Simulation summary

## a-InGaZnO4 obtained at a quenching rate of 270 K ps⁻¹, Ga atom (with a share of the trapped electrons; neighbours O at 1.82, 1.90 and 1.93 Å; nearest metal In at 2.72 Å; 1.63 Å from the defect) at an O vacancy (charge 0; the missing O was bonded to 2 In and 1 Ga; nearest metals Ga at 1.6 Å, In at 1.7 Å, In at 2.5 Å, In at 3.5 Å and In at 3.5 Å)
HSE06 on r2SCAN geometries results
remark: such values missed their lab check; a learned potential made the glass
⁷¹Ga QCC (C_Q): 22.3 MHz
EFG tensor asymmetry: 0.70